DFT results

Task: estimate the PBE+D3(BJ) result for ordered Hf0.5Zr0.5I4 (P2).
Answer: mean distance from the I site to its first shell of neighbours 2.866 Å